Calculated properties

Compound; Case; Functional; Remark; Energy of mixing from SnSSe and SnSTe as such sheets [meV/atom]
Sn4S4TeSe3; sheet; DFT-PBEsol; doubtful: the cell and its end members may not have kept one structure; 2.341